According to r2SCAN on r2SCAN+rVV10 geometries, a surface Ir atom (bonded to H and 9 Ir; 1.2 Å below the adsorbate-free surface's top heavy atom; one of 2 alike) beside intact adsorbed Ta(NMe2)5 on Ir(111)-(2×2) with 0.25 ML of O in fcc sites (coverage 0.98 per nm²) (remark: at best metastable, as a reacted form is lower) has a Bader charge of Ir (ground state) of -0.04 e and a Bader charge of Ir (with the core hole, counting its charge) of -0.20 e.